## (001)-oriented ScIrAl2 surface (#63), thickness t = 14.0 Å
HSE06 results
work function: 4.0 eV

## GeSbTe3, As substituting for Ge in a sheet, 14.3% As
r2SCAN results
remark: doubtful
work function: 5.0 eV

## (11-20)-oriented Sc2C surface (#164), thickness t = 8.2 Å
r2SCAN results
work function: 3.0 eV

## (110)-oriented Y3Sc7 surface (#12), thickness t = 9.0 Å
r2SCAN results
work function: 3.0 eV

## Ba4CaZn, (101) film, thickness: approx. 8 Å, indexing: ordered cell, substitution: Sr for outermost Ba
r2SCAN results
work function: 2.4 eV

## (11-20)-oriented Ta2NbWC4 surface (#160), thickness t = 4.7 Å
PBEsol results
work function: 4.4 eV

## (010)-oriented Ag2CuZn3 surface (#65), thickness t = 19.0 Å
r2SCAN results
work function: 4.7 eV

## (110)-oriented ordered Hf0.5Zr2.5Ru2 surface (#123), thickness t = 9.1 Å
r2SCAN results
work function: 4.1 eV